First-principles data

DFT (PBEsol) gives NiPdAs (P6̄2m) (r2SCAN-optimized geometry) a mean Fermi velocity of 3.91 ×10⁵ m/s. r2SCAN + spin-orbit coupling predicts that Ni3Bi2Se2 (C2/m) (r2SCAN structure, axes c < b < a) has a mean Fermi velocity of 4.20 ×10⁵ m/s. hybrid DFT (HSE06) gives CrB-type WB (at the r2SCAN equilibrium geometry, lattice constants ordered c < a < b) a mean Fermi velocity of 9.11 ×10⁵ m/s. LAK predicts that SrAlSi (P6̄m2) (r2SCAN-optimized geometry) has a mean Fermi velocity of 6.43 ×10⁵ m/s.